Simulation summary

AlF(N(CH3)2)2 adsorbed on the Al termination of γ-TiAl(110) by rev-vdW-DF2 -> intra-adsorbate Al–F bond length 1.85 Å
Mo (bcc) grain boundary (Σ3, twist, (110) plane) with Nb solute, 1 solute atom per 0.84 nm² by r2SCAN (remark: this method missed its lab check) -> segregation energy at the most stable site, relative to a substitutional site in bulk Mo (negative = favorable segregation) 0.05 eV
[WO(O2)2(OH)(H2O)]⁻(aq), pentagonal bipyramidal, singlet, ligand bound by 4 O; ligand, in any protonation state: peroxide by B3LYP-D4/C-PCM with 12 explicit outer waters -> mean tungsten–ligand oxygen bond length 1.984 Å, average tungsten–oxo bond length 1.717 Å, mean bond length ⟨W–OH⟩ 1.963 Å, mean W–O(H2O) bond length 2.332 Å, count of donated hydrogen bonds to outer-sphere water 3, number of hydrogen bonds donated to the solute by outer-shell water molecules 8
polar Pca2₁ phase of Hf0.5Zr0.5O2 with 6.25 cat.% Er and compensating vacancies on 1.56% of O sites, film orientation (001), biaxial strain +2%, alloy model: one Hf15Zr15Er2O63 SQS, domain state: single, tensor axes: 1 = long axis, 3 = P direction from the fluorite reference by r2SCAN+rVV10 -> piezoelectric tensor component e33 at fixed internal coordinates 0.55 C/m2, internal-strain contribution to the piezoelectric constant e33 -2.53 C/m2, clamped-ion elastic stiffness constant c33 410 GPa